Simulation summary

The reaction BH3(g) + H* → BH2* + H2(g) (exchange with a surface group; the two bonds swap partners) at a surface Si atom on hydrogen-terminated Si(110) surface (periodic surface cell, 1.25 nm²) was studied in r2SCAN+rVV10, where its zero-point energy correction to the adsorption energy before reaction equals 0.13 eV and its ZPE(separated products) − ZPE(separated reactants) equals -0.09 eV.